First-principles data

| Crystal | Space group | Method | Result |
|---|---|---|---|
| LiCoNi | P-3m1 | r2SCAN | ΔE_f 0.09 eV/atom |
| Sc5PdGe2 | Cmcm | revTPSS | calculated band gap E_g 0.00 eV |
| Ag2Cu2TeO6 | C2/m | r2SCAN | mass per unit volume 6.24 g/cc; energy above the convex hull of competing phases 11 meV per atom; cohesive energy 3.70 eV/atom |
| Hf3Ti6Sn2C6Sb4 | P-31m | r2SCAN | mass per unit volume 7.49 g/cc; energy above the convex hull of competing phases 46 meV per atom; cohesive energy 5.96 eV/atom; DOS at the Fermi level 0.36 per eV per atom |
| GeSi4C5 | P21 | HSE06 | calculated band gap E_g 3.22 eV |
| Ti3AlC4 | Pm-3m | r2SCAN | magnetic moment per atom 0.00 μB per atom |
| Mg4Fe8(SO4)7(SeO4)F8 | P1 | r2SCAN+U | mass per unit volume 3.42 g/cc; energy above the convex hull of competing phases 69 meV per atom |
| InGaAl2O6 | C2/c | r2SCAN | volume per atom 11.6 Å^3/atom |